First-principles data

We ran HSE on KGeTe3 (space group P-1) and found that its calculated widest band gap in the vicinity of the Fermi level is 1.311 eV and its calculated E_LUMO − E_HOMO is 1.311 eV.

We ran HSE12s on a slab cut parallel to the (001) plane of iron(II) fluoride (FeF2) (ca. 10 Å thick, outermost fluorine exchanged for bromine) and found that its net magnetization is 1.33 Bohr magnetons per atom.

We ran r2SCAN+D3(BJ)-ATM on As substituting for N in ZrScN2 (space group R-3m) (1 out of 14) and found that its D(E) averaged from about 0.4 eV below to about 0.4 eV above EF is 0.237 states/eV per atom.

We ran r²SCAN on the Co4ZrHf5(1 1 0) surface (space group P4/mmm) (t_film = 6.7 Å) and found that its specific surface energy is 2.06 J m-2.